First-principles data

crystal & space group & case & method & remark & result \\
\hline
monoclinic AlGa$_4$NPAs$_3$ & Cm, #8 & - & PBEsol+D3(BJ) & doubtful: it includes the strain energy of another functional's geometry & energy relative to the composition-weighted average of Ga$_5$NPAs$_3$ and Al$_5$NPAs$_3$ in their Cm forms 28.59 meV per atom \\
tetragonal BaScAl & P4/nmm, #129 & - & HSE06 & - & bulk modulus K 31 GPa \\
tetragonal AuNi$_2$Zn & I$\bar{4}$m2, #119 & same cell size and shape as AuCu$_2$Zn & PBEsol+DMFT & - & max. long-lived d moment (PM state) 0.347 Bohr magnetons; max. instantaneous d moment 0.988 Bohr magnetons; quasiparticle mass enhancement 1/Z 2.153 \\
cubic ScNiPdIn & F$\bar{4}$3m, #216 & - & optB88-vdW & - & mean atomic volume 16.6 Å3/atom \\
tetragonal BaCdGaGe$_2$ & I$\bar{4}$m2, #119 & - & PET-MAD-S 1.6 (machine-learned potential) & doubtful: it relaxed to a cell whose proportions differ from the given one's by over 8% & formation energy per atom -0.39 eV atom⁻¹ \\
Cd2Zn3S4Se & R3m & - & r2SCAN0 & - & calculated smallest direct gap 3.361 eV \\
monoclinic Bi$_3$SbS$_4$Te$_2$ & Cm, #8 & - & PET-OMAD-S+D3(BJ) (machine-learned potential) & - & mean atomic volume 25.9 Å3/atom \\
orthorhombic Pt$_2$SeS & Fmmm, #69 & -0.75% uniaxial deformation along [100] & OFR2 & - & calculated smallest direct gap 0.213 eV \\
orthorhombic MgCuPdAu & Pmmm, #47 & - & LDA & - & mean atomic volume 14.3 Å3/atom \\
cubic LiScRhSb & F$\bar{4}$3m, #216 & - & LDA+SOC & - & hole effective mass (harmonic mean over directions) 0.374 m_e \\
IrPtNiSi₃ & R3m, rhombohedral & constrained to the CoPtNiSi₃ lattice & PBEsol & without LO-TO splitting & maximum zone-center phonon frequency (no LO-TO splitting) 442 cm^-1 \\
AuCsBr₆ & R-3, No. 148 & - & r2SCAN+D3(BJ)-ATM & doubtful & direction-averaged optical dielectric constant 6.978; n$_{avg}$ (long-wavelength limit, mean over directions) 2.642 \\